DFT results

At the r2SCAN ΔSCF on r2SCAN+rVV10 geometries level, a surface Al atom (bonded to 3 N, and to Cl of the adsorbate; 0.1 Å below the adsorbate-free surface's top heavy atom; one of 2 alike) beside intact adsorbed Si2Cl6 on bare AlN (10-10) substrate (areal coverage of 1.08 per square nanometer) (remark: its lab check passed, but had no case like this; its calibration, in a metal, may not carry over; at best metastable, as a reacted form is lower) shows an Al 2p3/2 binding energy (referenced to the vacuum level of the adsorbate-free surface, calibrated to one measured line) of 78.24 eV. At the r2SCAN with semicore states level, a Zn atom (bonded to 4 O at 1.85 to 2.07 Å) in amorphous oxide of In and Zn in the atomic ratio 5:1 (pristine structure from quench run 4) (remark: such values missed their lab check; a learned potential made the glass) shows a ⁶⁷Zn quadrupolar coupling constant C_Q of -26.2 MHz. According to rev-vdW-DF2, an ordered monolayer of the thiol C8H18S (R-SH → RS* + ½ H2, R = octyl) on uncoated RuAl(110) substrate (packing density 3.99 molecules/nm², 1 per supercell) (remark: this kind of calculation missed its lab check; r2SCAN+rVV10's magnetism here may be an artefact; such changes were mostly too negative) has a work function difference (coated minus uncoated) of -1.25 eV. At the PBEsol on HSE06 geometries level, Sc on Hf's site next to Ti on Hf's site in HfZrO4 [Pc] (polar orthorhombic phase, Hf and Zr in alternate (001) planes, charge 0, spin 1/2, about C1 symmetry, nucleus: Zr with 7 O at 2.02 to 2.29 Å, 2.28 Å from the atom with the most spin) (remark: not checked against measurements; a lower, rearranged state exists) shows a quadrupole interaction constant eQV_zz/h for zirconium-91 of -32.2 MHz. At the ωB97X-D3(BJ) level, gaseous CoHBr(CO)3 shows a μ of 3.83 D. According to HSE, N on O's site next to N on O's site in monoclinic ZrO2 [P21/c] (charge +2, spin 1, on the O site with 3 Zr at a mean 2.09 Å and the O site with 3 Zr at a mean 2.09 Å, about C1 symmetry, nucleus: O with 3 Zr at 2.04 to 2.14 Å, 3.29 Å from the atom with the most spin) (remark: the ground state is unsure) has an a_iso(¹⁷O) of -3.51 MHz, a ¹⁷O anisotropic HFCC A_aniso (A∥ = A_iso + 2A_aniso) of -1.91 MHz, an e²qQ/h for ¹⁷O of -0.70 MHz, an asymmetry parameter of the electric-field-gradient (EFG) tensor of 0.58, a spin-up minus spin-down electron count in the atom's Voronoi cell of 0.021 electrons and a PAW-sphere s spin population of the atom of 0.001 electrons. At the PBEsol on r2SCAN geometries level, the point defect Ga_Al in Al [No. 225] (remark: not checked against measurements) shows a dissolution energy of Ga, referenced to bulk Ga of 0.07 eV. According to r²SCAN, an N vacancy near the interface of Si3N4 on the polar faces of Al0.25Ga0.75N (3.9 Å into the Al0.25Ga0.75N from interface 1, the metal face, (0001), of Al0.25Ga0.75N against Si3N4) (remark: one site in one model; the same calculation in HSE06 missed its lab check) has a (+3/+1) charge transition level above the VBM of Al0.25Ga0.75N of 0.08 eV, a (+1/0) charge transition level above the VBM of Al0.25Ga0.75N of 2.35 eV and a (0/-1) charge transition level above the VBM of Al0.25Ga0.75N of 2.69 eV.